O-covered InP(110) at a coverage of 24.5 O atoms/nm², starting from the clean surface (cell area 1.47 nm²) was studied in r²SCAN+rVV10 (remark: a rebuilt layer, which a real surface needn't reach), where its mean q_Bader(O) for added O bonded to 1 In and 1 P equals -1.47 e, its mean O–In distance for added O bonded to 1 In and 1 P equals 2.080 Å and its mean O-P bond length for added O bonded to 1 In and 1 P equals 1.538 Å.
β-Si3N4(10-10) with 4.5 NH2 and 4.5 NH per nm², in which Br has replaced 3.0 NH2 per nm² (cell area 1.32 nm²) was studied in r²SCAN+rVV10, where its mean Bader charge of added Br bonded to 1 Si equals -0.74 e and its average Br-Si distance for added Br with 1 bonded Si neighbors equals 2.273 Å.
the (1-102) surface of α-Al2O3 with 4.1 HF per nm² adsorbed on the clean surface (cell area 1.22 nm²) was studied in r²SCAN+rVV10, where its mean Bader charge of added H bonded to 1 O equals 0.65 e and its average H-O distance for added H with 1 bonded O neighbors equals 0.987 Å.
fluorinated MgO(111) with 13.1 bridging F per nm² and 1.1 adsorbed HF per nm² (cell area 0.92 nm²) was studied in r²SCAN+rVV10, where its mean Bader charge of added F bonded to 1 H equals -0.74 e and its average F-H distance for added F with 1 bonded H neighbors equals 0.927 Å.
Within r²SCAN+rVV10, initially clean Nb(110) after adsorption of 19.6 S atoms per nm² (cell area 0.92 nm²) (remark: a rebuilt layer, which a real surface needn't reach) is found to have a mean Bader charge of added S bonded to 5 Nb of -1.14 e and an average S-Nb distance for added S with 5 bonded Nb neighbors of 2.569 Å.
Within r²SCAN+rVV10, AlN(0001) (0.75 ML NH2 and 0.25 ML NH3 filling the Al top sites) + 1.0 HCl adsorbed per nm² (cell area 1.00 nm²) (remark: a rebuilt layer, which a real surface needn't reach; the polar slab has an unscreened field) is found to have a mean Bader charge (added Cl held by hydrogen bonds alone) of -0.79 e.
H-covered ZrN(100) at a coverage of 14.3 H atoms/nm², starting from the clean surface (cell area 0.84 nm²) was studied in r²SCAN+rVV10 (remark: a rebuilt layer, which a real surface needn't reach), where its mean Bader charge of added H bonded to 2 Zr equals -0.56 e and its average H-Zr distance for added H with 2 bonded Zr neighbors equals 2.087 Å.
HCl/anatase-TiO2(001) (coverage 7.0 nm⁻², clean starting surface) (cell area 1.28 nm²) was studied in r²SCAN+rVV10 (remark: a rebuilt layer, which a real surface needn't reach; the starting surface has a lower form), where its mean Bader charge of added H bonded to 1 O equals 0.64 e and its average H-O distance for added H with 1 bonded O neighbors equals 0.978 Å.
a fluorinated hexagonal La2O3(0001) model with F, restructured, after 0.8 O per nm² were each replaced by 2 F (cell area 1.20 nm²) was studied in r²SCAN+rVV10, where its avg. Bader charge of added F (bonded to 4 La, ≥1 of them > 0.6 Å above it) equals -0.81 e and its average bond distance r(F–La) for added F located more than 0.6 Å below the topmost of its 4 bonded La equals 2.560 Å.
initially clean Rh(100) after adsorption of 20.9 H atoms per nm² (cell area 1.15 nm²) was studied in r²SCAN+rVV10 (remark: its electronic state is in doubt; r2SCAN+rVV10's magnetism here may be an artefact), where its mean Bader charge of added H bonded to 2 Rh equals -0.09 e and its average H-Rh distance for added H with 2 bonded Rh neighbors equals 1.728 Å.